Simulation summary

With transition-state theory on optB88-vdW//r2SCAN+rVV10, we obtain for the reaction MoOCl4 → MoOCl3* + Cl* at a full inhibitor layer of 3-hexyne (bound by hexyne → C6H9* + ½ H2; 2.8 per nm²), less one molecule per cell, on bare TiN(100) (1.78 nm² cell, gas at 10 Pa) (remark: not checked against measurements; its electronic state is in doubt; the product can fall back, so it assumes a further step that takes 1 s; with estimated vibrations) a base-10 logarithm of the per-site net rate in s⁻¹ at 250 °C, assuming no competing reactions of -3.3, a base-10 logarithm of the per-site net rate in s⁻¹ at 400 °C, assuming no competing reactions of -2.5 and a base-10 logarithm of the per-site net rate in s⁻¹ at 550 °C, assuming no competing reactions of -1.9.
With transition-state theory on r2SCAN+rVV10, we obtain for the reaction [C4H9S]* + AlMe2(OiPr) → Me* + [C4H9S]AlMe(OiPr) (AlMe2(OiPr) = isopropoxodimethylaluminium) at a full inhibitor layer of butanethiol (bound by BuSH → C4H9S* + ½ H2; 6.1 per nm²) on clean W(110) surface (A = 1.48 nm², P = 10 Pa) (remark: not checked against measurements; an inhibitor lifts off the surface, over an unknown barrier; from a constrained structure, not a true saddle; the final products' energy is unknown; with estimated vibrations) a base-10 logarithm of the per-site net rate in s⁻¹ at 150 °C, assuming no competing reactions of -38.8, a base-10 logarithm of the per-site net rate in s⁻¹ at 250 °C, assuming no competing reactions of -31.9 and a base-10 logarithm of the per-site net rate in s⁻¹ at 350 °C, assuming no competing reactions of -27.2.
Calculations on the reaction [C6H6N]* + HfCp2Me2 → Me* + [C6H6N]Hf(C5H5)2Me (HfCp2Me2 = bis(cyclopentadienyl)dimethylhafnium) at a full inhibitor layer of aniline (bound by aniline → C6H6N* + ½ H2; 5.4 per nm²), less one molecule per cell, on clean Cu(111) surface (A = 1.48 nm², P = 10 Pa) with transition-state theory on optB88-vdW//r2SCAN+rVV10 (remark: not checked against measurements; a surface atom is drawn up, over an unknown barrier; an inhibitor lifts off the surface, over an unknown barrier; from a constrained structure, not a true saddle; with estimated vibrations) yield a base-10 logarithm of the per-site net rate in s⁻¹ at 150 °C, assuming no competing reactions of -12.0, a base-10 logarithm of the per-site net rate in s⁻¹ at 250 °C, assuming no competing reactions of -9.3 and a base-10 logarithm of the per-site net rate in s⁻¹ at 350 °C, assuming no competing reactions of -7.9.
With transition-state theory on ωB97M-V//r2SCAN+rVV10, we obtain for the reaction C2H6ClOSi* + H* → C2H7ClOSi at a full inhibitor layer of dichlorodimethylsilane (bound by SiMe2Cl2 + H* → SiC2H6Cl* + HCl; 3.3 per nm²) on amorphous HfO2 with 6.7 OH per nm² (1.19 nm² cell) (remark: r2SCAN+rVV10 missed its lab check on layers' densities and losses; one patch of a glass that a learned potential made; the loss may only thin the layer; the saddle may be that of another motion) a base-10 logarithm of the per-site net rate in s⁻¹ at 150 °C, assuming no competing reactions of -0.2, a base-10 logarithm of the per-site net rate in s⁻¹ at 250 °C, assuming no competing reactions of 3.5, a base-10 logarithm of the per-site net rate in s⁻¹ at 350 °C, assuming no competing reactions of 6.0 and a base-10 logarithm of the per-site net rate in s⁻¹ at 450 °C, assuming no competing reactions of 7.7.
Calculations on the reaction Mo(CO)3(cht·H)* + H2 → MoH(CO)3(cht·H)* + H* (with that H on an atom that held the fragment) on methylated amorphous SiO2 (a model of SiOCH), with 2.8 Si-CH3 and 1.4 OH per nm², carrying the product of O-H* + Mo(cht)(CO)3 → O-Mo(CO)3(cht·H)* (1.45 nm² cell, gas at 10 Pa) with transition-state theory on optB88-vdW//r2SCAN+rVV10 (remark: not checked against measurements; a by-product's leaving isn't counted; a higher saddle may lie on the way; a product has no bond to the surface, and might desorb; one patch of a glass that a learned potential made; other bonds change too; the precursor's own reaction is doubtful; the product can fall back, so it assumes a further step that takes 1 s; the slab may have a lower form; with estimated vibrations) yield a base-10 logarithm of the per-site net rate in s⁻¹ at 150 °C, assuming no competing reactions of -16.3, a base-10 logarithm of the per-site net rate in s⁻¹ at 250 °C, assuming no competing reactions of -15.5, a base-10 logarithm of the per-site net rate in s⁻¹ at 350 °C, assuming no competing reactions of -14.9 and a base-10 logarithm of the per-site net rate in s⁻¹ at 450 °C, assuming no competing reactions of -14.5.
Calculations on the reaction Hf(NMe2)4 → Hf(NMe2)3* + NMe2* (Hf(NMe2)4 = tetrakis(dimethylamido)hafnium) at a full inhibitor layer of CF3C2H4SH (bound by CF3C2H4SH → C3H4SF3* + ½ H2; 5.7 per nm²), less one molecule per cell, on bare Ru(0001) (1.57 nm² cell, gas at 10 Pa) with transition-state theory on optB88-vdW//r2SCAN+rVV10 (remark: not checked against measurements; a surface atom is drawn up, over an unknown barrier; from a constrained structure, not a true saddle; the final products' energy is unknown; the reference layer relaxed to a lower form; with estimated vibrations) yield a base-10 logarithm of the per-site net rate in s⁻¹ at 150 °C, assuming no competing reactions of -70.9, a base-10 logarithm of the per-site net rate in s⁻¹ at 250 °C, assuming no competing reactions of -58.7 and a base-10 logarithm of the per-site net rate in s⁻¹ at 350 °C, assuming no competing reactions of -50.3.
With transition-state theory on rev-vdW-DF2//r2SCAN+rVV10, we obtain for the reaction Si-H* + Ru(dmbd)(CO)3 → Si-Ru(CO)3(dmbd·H)* (Ru(dmbd)(CO)3 = tricarbonyl(2,3-dimethylbutadiene)ruthenium) on β-Si3N4(0001) with 6.0 Si-H and 6.0 NH per nm² (1.50 nm² cell, gas at 10 Pa) (remark: this method missed its lab check on sticking probabilities; the product can fall back, so it assumes a further step that takes 1 s; with estimated vibrations) a base-10 logarithm of the per-site net rate in s⁻¹ at 150 °C, assuming no competing reactions of -23.2, a base-10 logarithm of the per-site net rate in s⁻¹ at 250 °C, assuming no competing reactions of -21.5, a base-10 logarithm of the per-site net rate in s⁻¹ at 350 °C, assuming no competing reactions of -20.2 and a base-10 logarithm of the per-site net rate in s⁻¹ at 450 °C, assuming no competing reactions of -19.3.
Calculations on the reaction O-H* + Ru(PhEt)(Et-chd) → O-Ru(PhEt)(Et-chd·H)* (Ru(PhEt)(Et-chd) = (1-ethyl-1,4-cyclohexadiene)(ethylbenzene)ruthenium) on wurtzite CoO(0001) with 5.7 bridging OH per nm² (a model of cobalt's native oxide) (1.40 nm² cell, gas at 10 Pa) with transition-state theory on optB88-vdW//r2SCAN+rVV10 (remark: r2SCAN+rVV10 missed its lab check on sticking probabilities; a lower path may exist; crowded by its periodic images; the product can fall back, so it assumes a further step that takes 1 s; this method nearly closes the oxide's gap; with estimated vibrations) yield a base-10 logarithm of the per-site net rate in s⁻¹ at 150 °C, assuming no competing reactions of -5.9, a base-10 logarithm of the per-site net rate in s⁻¹ at 250 °C, assuming no competing reactions of -7.4, a base-10 logarithm of the per-site net rate in s⁻¹ at 350 °C, assuming no competing reactions of -8.4 and a base-10 logarithm of the per-site net rate in s⁻¹ at 450 °C, assuming no competing reactions of -9.2.